Simulation summary

harmonic transition-state theory on rev-vdW-DF2 gives the reaction Mo(CH2CHCH2)Cp(CO)* → Mo(CH2CHCH2)(Cp)* + CO* on Mo(321) (remark: this method missed its lab check on barriers; the barrier may be too low, as DFT didn't follow the whole path) a log10 of the forward rate constant in s⁻¹ at 200 °C of 5.7, a log10 of the forward rate constant in s⁻¹ at 300 °C of 7.0, a log10 of the forward rate constant in s⁻¹ at 400 °C of 8.0 and a 300 °C reverse rate constant per site at unit coverages, log10(k/s⁻¹) of 5.6.

harmonic transition-state theory on r2SCAN+rVV10//rev-vdW-DF2 predicts that the step in which adsorbed CH3CH2C(O)CHCHCHC and adsorbed O react to give adsorbed CH3CH2C(O)CHCCHC and adsorbed OH on Ru(0001) (remark: the same calculation in rev-vdW-DF2 missed its lab check on barriers) has a log₁₀(k_1/s⁻¹), forward step, per site with θ = 1 for each adsorbed reactant, T = 200 °C of -3.1, a log₁₀(k_1/s⁻¹), forward step, per site with θ = 1 for each adsorbed reactant, T = 300 °C of -0.3, a log₁₀(k_1/s⁻¹), forward step, per site with θ = 1 for each adsorbed reactant, T = 400 °C of 1.7 and a 300 °C reverse rate constant per site at unit coverages, log10(k/s⁻¹) of 3.7.

harmonic transition-state theory on rev-vdW-DF2 gives the reaction Rh(CO)4* → Rh(CO)3* + CO* on Rh(111) precovered with 4.0 O per nm² (1.01 nm² cell) (remark: this method missed its lab check on clean surfaces' barriers; a ligand is bound by another atom than usual; the layer rearranges into a higher form than its reference, and a lower one may exist; the search may have missed a lower arrangement of the layer) a log10 of the forward rate constant in s⁻¹ at 200 °C of 11.2, a log10 of the forward rate constant in s⁻¹ at 300 °C of 11.5 and a log10 of the forward rate constant in s⁻¹ at 400 °C of 11.7.

harmonic transition-state theory on rev-vdW-DF2 predicts that the reaction SiN(C(CH3)(NCH3))(CH3)* → Me-amd* + Si* on Ir(111) (Me-amd: N,N'-dimethylacetamidinate) (remark: this method missed its lab check on barriers) has a log10 of the forward rate constant in s⁻¹ at 200 °C of 11.6, a log10 of the forward rate constant in s⁻¹ at 300 °C of 11.8, a log10 of the forward rate constant in s⁻¹ at 400 °C of 11.9 and a 300 °C reverse rate constant per site at unit coverages, log10(k/s⁻¹) of 8.5.

harmonic transition-state theory on r2SCAN+rVV10//rev-vdW-DF2 predicts that the dissociation of Ta(N(CH3)2)(NH2)* into Ta(NH2)* and N(CH3)2* on N-terminated ε-TaN(10-11) (remark: the same calculation in rev-vdW-DF2 missed its lab check on barriers) has a log10 of the forward rate constant in s⁻¹ at 200 °C of 1.5, a log10 of the forward rate constant in s⁻¹ at 300 °C of 3.5, a log10 of the forward rate constant in s⁻¹ at 400 °C of 4.9 and a 300 °C reverse rate constant per site at unit coverages, log10(k/s⁻¹) of 4.5.